First-principles data

r²SCAN+SOC gives AsB$_{2}$Ir$_{5}$Mg$_{2}$ (P4/mbm, no. 127) a mean density of states in a window of roughly ±0.4 eV centred on E$_{F}$ of 0.247 states/eV per atom.